First-principles data

| Compound | Symmetry | System | Functional | Total spin population on the B atoms [electrons] | Total spin population on the C atoms [electrons] | Total spin population on the N atoms [electrons] |
|---|---|---|---|---|---|---|
| h-BN | P63/mmc | substitutional carbon on the boron site complexed with a nitrogen-on-boron antisite, at the measured lattice, charge 0, spin 1/2, about C1 symmetry | DD-PBE0 on HSE06 geometries | 0.13 | 0.03 | 0.84 |